Task: estimate the DFT-PBE result for AgGaTe$_{2}$ (silver gallium telluride) (R3m).
Answer: formation energy -0.2 eV/atom
When AgGaTe2 (I-42d) is measured, the formation enthalpy is -119.6 kJ/mol (298 K, EMF).

Q: What does DFT-PBE give for Zn$_{2}$SSe (P3m1)?
A: The formation energy is -0.8 eV/atom.

Task: estimate the DFT-PBEsol result for HfZr3N4 (R-3m).
Answer: formation energy -2.0 eV/atom

Q: What does r2SCAN+D3(BJ) give for AlB$_{5}$N$_{4}$P$_{2}$ (Amm2) (remark: doubtful)?
A: The formation energy is -0.2 eV/atom.

Task: estimate the DFT-PBE result for trigonal ordered PdPtSe0.5S0.5Te (#156).
Answer: formation energy -0.2 eV/atom

Q: What does PET-OMat-S (machine-learned potential) give for PtPdSi2 (Cc)?
A: The formation energy is -0.6 eV/atom.

Q: What does DFT-PBEsol give for CuCdZn2O4 (Pm)?
A: The formation energy is -1.0 eV/atom.

Q: What does WC give for MgAl$_{2}$CGe (P3m1) (remark: doubtful: it includes the strain energy of another functional's geometry)?
A: The formation energy is 0.1 eV/atom.

Q: What does DFT (r2SCAN) give for Hf$_{4}$C$_{3}$N (Pm-3m) (remark: doubtful: it includes the strain energy of another functional's geometry)?
A: The formation energy is -1.4 eV/atom.

Task: estimate the DFT (LDA) result for Sc$_{3}$GaAlN$_{5}$ (R3m) (remark: doubtful: it includes the strain energy of another functional's geometry).
Answer: formation energy -1.7 eV/atom

Q: What does DFT (LDA) give for SnGeSi$_{3}$ (Cm) (remark: doubtful: it includes the strain energy of another functional's geometry)?
A: The formation energy is 0.1 eV/atom.

Q: What does SevenNet-l3i5 (machine-learned potential) give for LiBaLuTeO$_{6}$ (F-43m)?
A: The formation energy is -2.0 eV/atom.

Task: estimate the PBE+D3(BJ) result for WPBr (P-6m2).
Answer: formation energy 0.1 eV/atom

Q: What does MACE-MPA-0 (machine-learned potential) give for K$_{2}$SnO$_{2}$ (Immm)?
A: The formation energy is -1.2 eV/atom.

Task: estimate the DFT (r2SCAN) result for RhCo (P3m1) (remark: doubtful: it includes the strain energy of another functional's geometry).
Answer: formation energy 0.1 eV/atom

Q: What does rSCAN give for SnCO$_{4}$ (Cc) (remark: doubtful: it includes the strain energy of another functional's geometry)?
A: The formation energy is -1.3 eV/atom.